DFT results

Crystal, Symmetry, System, Functional, Work function φ [eV]
TaAs, "P6_3/mmc, hexagonal", "(10-10) slab, 11.6 Å slab", SOGGA, 4.42